DFT results

Calculations on the band of the rock of CH2 bonded to C and three Mo (one mode per cell) at the reacting site before the step Et* → CH2=CH2* + H* (earlier: Et is adsorbed alone) on bare Mo(110) (1.1 nm² cell) with r2SCAN+rVV10 (remark: such values missed their lab check in r2SCAN+rVV10) yield a harmonic wavenumber of 646 cm-1 and a harmonic wavenumber with D in place of H of 485 cm-1.
With DFT (PBEsol), we obtain for the band of the antisymmetric Ge-Si stretch of SiH bonded to two Ge and Si (mixed with the motion of the slab's own bonds; one mode per cell) at the reacting site after the step SiH2* → SiH* + H* (bridging neighbouring atoms of two dimers in one row (Ge and Ge)) on otherwise clean Si(001)-2×1, with its top layer of Ge (2.4 nm² cell) (remark: the product may have lower forms) a harmonic wavenumber of 332 cm-1.
Calculations on the band of the C-H stretch of CH3 bonded to N (the lower in wavenumber of 2 such; 4 modes per cell) at the reacting site after the step O-SiMe3* + Sn(NMe2)4 → O-Sn(NMe2)3* + SiMe3(NMe2) (earlier: SiMe3(NMe2) binds at O-H and loses NMe2 as HNMe2) on α-cristobalite SiO2(101) with 4.9 single silanols per nm² (1.6 nm² cell) with r2SCAN+rVV10 (remark: such values missed their lab check in r2SCAN+rVV10; the product may have lower forms) yield a harmonic wavenumber (intensity-weighted mean) of 2943 cm-1, an anharmonic wavenumber (Morse estimate) of 2809 cm-1 and a harmonic wavenumber with D in place of H of 2121 cm-1.
With HSE06 at r2SCAN's lattice, we obtain for the H-vacancy pair (H_i–V_Al) in aluminum arsenide (charge 0, C3v symmetry, local vibrational mode: the highest of 2, mainly a stretch of As-H) (remark: the ground state's spin is unsure) a harmonic wavenumber (64-site cell, one k-point) of 2187 cm-1.